Computed values

1T-tantalum(IV) telluride in P3̄m1
functional: r2SCAN+rVV10
density of states within about 0.2 eV of the Fermi level: 0.575 states/eV per atom
mean Fermi velocity: 5.204 10⁵ m/s

IrTi₈ in I4/mmm, 8 GPa
functional: PBEsol
volume: 15.0 Å³ per atom